Sc4IrAu [P4/mmm], with the lattice vectors of Ti4IrAu by PBEsol+SOC (remark: doubtful: a missing or small moment may come from starting with too little spin, or none) → largest spin moment on one atom 0.000 μB
ordered InI0.5Br0.5 [P-1] by r2SCAN+D3(BJ) (remark: doubtful: it relaxed to a cell whose proportions differ from the given one's by over 8%) → volume 39.6 Å³ per atom